DFT results

CuZnSe2 in R3m, +2% biaxial strain in the (0001) plane, other dimensions held
functional: PBE
density of states within about 0.2 eV of the Fermi level: 0.566 states/eV per atom
mean Fermi velocity: 3.989 10⁵ m/s
energy relative to the unstrained cell: 7.432 meV/atom
mean in-plane stress, positive in tension: 2.607 GPa

hexagonal LaBr3 in P63/m, -1.2% biaxial strain in the (0001) plane
functional: CHGNet 0.3.0 (machine-learned potential)
energy relative to the unstrained cell: 0.464 meV/atom
mean in-plane stress, positive in tension: -0.196 GPa

cubic tin(IV) nitride in I-43d, no. 220, at 20 GPa
functional: PBEsol
density: 8.764 g/cm³
mean distance to the nearest neighbour: 2.072 Å
shortest distance from Sn to another atom: 2.072 Å
expt.: Sn3N4 (γ, spinel, Fd-3m) at ambient pressure: density 7.42 g/cm³

fluorite zirconium dioxide, at 12 GPa
functional: HSE06
calculated band gap: 5.23 eV
expt.: ZrO2 (cubic fluorite, Fm-3m) at ambient pressure: band gap 5.8 eV (indirect)

monoclinic ordered TiSi0.5Ge1.5 in Pc, no. 7
functional: revTPSS
remark: doubtful: it includes the strain energy of another functional's geometry
formation energy: -0.61 eV per atom

monoclinic CaCd2O4Zn in Pm, no. 6, Pm order with 46% unlike pairs
functional: PBE
lattice constant a: 5.681 Å
lattice constant b: 3.610 Å
lattice constant c: 6.243 Å
density: 5.114 g/cm³
mean distance to the nearest neighbour: 2.115 Å

hexagonal GaSbTi6 in P-6m2, no. 187, at 7.5 GPa
functional: PBEsol
density of states within about 0.2 eV of the Fermi level: 0.973 states/eV per atom

NbSe4Sn, nanosheet
functional: PBE
work function: 5.42 eV

tetragonal Ba2O6TaTi in P4/mmm, no. 123
functional: RPBE
density of states within about 0.2 eV of the Fermi level: 0.241 states/eV per atom

cuprite-type silver(I) oxide
functional: PBE
shear modulus (Hill average): 1.61 GPa
Young's modulus (Hill average): 4.81 GPa
elastic constant C11: 73.54 GPa
elastic constant C12: 68.77 GPa
elastic constant C44: 1.24 GPa

trigonal CNNbW in P3m1, no. 156
functional: rSCAN
volume: 10.8 Å³ per atom

hexagonal ordered CoCuIn0.5Ga0.5 in P-6m2, no. 187
functional: MACE-MPA-0 (machine-learned potential)
elastic constant C44: 34.86 GPa